Simulation summary

Formula & Space group & Theory & Remark & Result & experimental value \\
\hline
trigonal K$_2$PbSnSb$_2$ & P3m1 & DFT-HSE06 & - & computed minimum direct energy gap 0.79 eV; computed energy gap including spin-orbit interaction 0.00 eV & - \\
monoclinic PbCo$_3$(P$_2$O$_7$)$_2$ & P2$_1$/c & DFT-HSE06 & - & computed minimum direct energy gap 4.80 eV; computed energy gap including spin-orbit interaction 4.78 eV & - \\
SrCeF6 & Fm-3m & DFT-HSE06 & - & computed minimum direct energy gap 5.58 eV; computed energy gap including spin-orbit interaction 5.41 eV; computed min. direct gap (incl. SOC) 5.41 eV & - \\
elpasolite Rb$_2$NaCrF$_6$ & - & DFT-HSE06 & - & computed minimum direct energy gap 5.84 eV & - \\
BePuF5 & C2/c & DFT-HSE06 & - & computed minimum direct energy gap 3.86 eV & - \\
orthorhombic Cs$_2$AgCdCl$_5$ & Cmc2$_1$ & r2SCAN+rVV10 & - & computed minimum direct energy gap 2.87 eV & - \\
Fr2KGdAt6 & Fm-3m & DFT-HSE06 & - & computed minimum direct energy gap 3.54 eV; computed energy gap including spin-orbit interaction 2.85 eV & - \\
rhombohedral NiSb$_3$(PO$_4$)$_6$ & R3 & DFT-HSE06 & - & computed minimum direct energy gap 2.50 eV; computed energy gap including spin-orbit interaction 2.47 eV & - \\
C11H11CdNO5 & P-1 & DFT-HSE06 & - & computed minimum direct energy gap 4.48 eV; computed energy gap including spin-orbit interaction 4.44 eV & - \\
PbBi2Fe2TiO9 & Cmm2 & DFT-HSE06 & - & computed minimum direct energy gap 3.53 eV; computed energy gap including spin-orbit interaction 2.71 eV & - \\
Rb2Au2ZrTe4 & C222 & DFT-HSE06 & - & computed minimum direct energy gap 1.98 eV; computed energy gap including spin-orbit interaction 1.79 eV; computed min. direct gap (incl. SOC) 1.97 eV & - \\
orthorhombic Li$_2$YCl$_5$ & Cmcm & DFT-HSE06 & - & computed minimum direct energy gap 5.84 eV; computed energy gap including spin-orbit interaction 5.72 eV & - \\
orthorhombic Ni$_2$(O$_3$)(SO$_4$) & Pmn2$_1$ & DFT-HSE06 & - & computed minimum direct energy gap 4.22 eV & - \\
Rb3NaU3S8 & R-3m & DFT-HSE06 & - & computed minimum direct energy gap 2.50 eV & - \\
monoclinic Rb$_3$Na$_2$NpO$_6$ & C2/m & DFT-r2SCAN & - & computed minimum direct energy gap 1.57 eV; computed energy gap including spin-orbit interaction 1.19 eV & - \\
orthorhombic BaTb$_2$Te$_4$ & Pnma & DFT-HSE06 & 4f levels left out & computed minimum direct energy gap 1.34 eV; computed energy gap including spin-orbit interaction 1.12 eV; computed min. direct gap (incl. SOC) 1.12 eV & - \\
orthorhombic Ag$_2$ZnScF$_7$ & Imm2 & DFT-HSE06 & - & computed minimum direct energy gap 4.06 eV; computed energy gap including spin-orbit interaction 3.91 eV & - \\
monoclinic Tl$_2$CaTa$_2$O$_7$ & C2/m & DFT-HSE06 & - & computed minimum direct energy gap 3.66 eV; computed energy gap including spin-orbit interaction 2.81 eV; computed min. direct gap (incl. SOC) 3.46 eV & - \\
trigonal LiTbTe$_2$ & P$\bar{3}$m1 & DFT-HSE06 & 4f levels left out & computed minimum direct energy gap 2.30 eV; computed energy gap including spin-orbit interaction 1.15 eV; computed min. direct gap (incl. SOC) 2.08 eV & - \\
M-Nb$_2$O$_5$ & I4/mmm & GW (G0W0@r2SCAN) & - & computed minimum direct energy gap 3.68 eV; quasi-particle pole strength at the valence band top 0.73; QP weight at the CBM 0.80; computed energy gap including spin-orbit interaction 3.21 eV; computed min. direct gap (incl. SOC) 3.68 eV & Nb2O5 (orthorhombic, Pbam): band gap 3.5 eV \\
C12H10N2S2Sn & P-1 & DFT-HSE06 & - & computed minimum direct energy gap 2.81 eV; computed energy gap including spin-orbit interaction 2.74 eV; computed min. direct gap (incl. SOC) 2.81 eV & - \\
trigonal KPaTeO$_6$ & P$\bar{3}$1c & DFT-HSE06 & - & computed minimum direct energy gap 4.53 eV; computed energy gap including spin-orbit interaction 4.33 eV; computed min. direct gap (incl. SOC) 4.46 eV & - \\
tetragonal ZnHfN$_2$ & I4$_1$/amd & DFT-HSE06 & - & computed minimum direct energy gap 2.86 eV; computed energy gap including spin-orbit interaction 2.14 eV; computed min. direct gap (incl. SOC) 2.76 eV & - \\
monoclinic ScTaO$_4$ & C2/c & DFT-HSE06 & - & computed minimum direct energy gap 5.57 eV; computed energy gap including spin-orbit interaction 5.43 eV; computed min. direct gap (incl. SOC) 5.57 eV & - \\